DFT results

Q: What does r2SCAN+D3(BJ) give for C7H4Br2Se [P21/m]?
A: The lattice parameter a is 4.027 Å, the b-axis lattice constant is 13.78 Å, the c is 7.242 Å, the density is 2.716 g/cm^3, the average nearest-neighbor distance ⟨dNN⟩ is 1.321 Å and the conventional unit cell angle β is 95.74 degrees.

Q: What does r²SCAN give for B4PAsBiSb [Pm]?
A: The lattice parameter a is 6.153 Å, the b-axis lattice constant is 3.552 Å, the c is 11.83 Å, the density is 6.257 g/cm^3, the average nearest-neighbor distance ⟨dNN⟩ is 2.084 Å and the conventional unit cell angle β is 100.0 degrees.